HSE06 run on alpha-quartz SiO2 in P3221, N on O's site next to interstitial Cu, charge +2, spin 1, about C1 symmetry, nucleus: Cu with 1 N at 1.85 Å and 2 O at 1.91 to 2.21 Å, part of the defect, 1.85 Å from the atom with the most spin (remark: not checked against measurements) finished: copper-63 quadrupolar coupling constant = -50.3 MHz, EFG asymmetry parameter η = 0.89
DD-PBE0 on HSE06 geometries run on alpha-aluminum(III) oxide in R-3c, Cu in an interstitial position, charge 0, spin 1/2, about C1 symmetry, nucleus: Cu with 6 O at 2.01 to 2.35 Å and 2 Al at 2.12 to 2.28 Å, part of the defect, 2.12 Å from the atom with the most spin (remark: not checked against measurements; this charge is never the stable one) finished: copper-63 quadrupolar coupling constant = -14.6 MHz
DD-PBE0 on HSE06 geometries run on Si2N2O in Cmc21, Cu on Si's site, charge -2, spin 1/2, about C1 symmetry, nucleus: Cu with 1 O at 1.85 Å and 3 N at 1.89 to 2.02 Å, part of the defect and with the most spin (remark: not checked against measurements) finished: copper-63 quadrupolar coupling constant = 110 MHz